Bi3SrO4Cl3 (I4mm) by r²SCAN+rVV10 → formation enthalpy -1.84 eV atom⁻¹
VCo2Si (P4/mmm) by r2SCAN → average QTAIM atomic volume of Co 12.1 Å³, average QTAIM atomic volume of V 10.2 Å³, average QTAIM atomic volume of Si 9.0 Å³